Calculated properties

Task: estimate the r2SCAN+rVV10 result for an Al2Ca4Si2O11(20-1) slab (C2).
Answer: surface formation energy 1.22 J/m2